Simulation summary

Task: estimate the SCAN result for Ge2NiTa (I4/mmm, no. 139).
Answer: density of states within about 0.2 eV of the Fermi level 0.780 states/eV per atom and mean Fermi velocity 3.034 10⁵ m/s